Computed values

crystal & system & method & remark & result \\
\hline
wurtzite AlN & pair made of Mg incorporated on the Al sublattice and Mg incorporated on the Al sublattice, charge 0, spin 1, about Cs symmetry, nucleus: Al with 4 N at 1.87 to 1.91 Å, 2.93 Å from the atom with the most spin & r2SCAN on HSE06 geometries & - & ²⁷Al nuclear quadrupole coupling constant (NQCC) 4.48 MHz; Voronoi atomic spin population ρ -0.005 electrons \\
alpha-Al2O3 & pair made of Hf incorporated on the Al sublattice and Ge incorporated on the Al sublattice, charge +1, spin 1/2, about C3 symmetry, nucleus: Al with 6 O at 1.83 to 2.05 Å, 2.92 Å from the atom with the most spin, mean of 3 alike & PBEsol on HSE06 geometries & this charge is never the stable one; the sign means little, as η is near 1 & ²⁷Al nuclear quadrupole coupling constant (NQCC) 3.23 MHz \\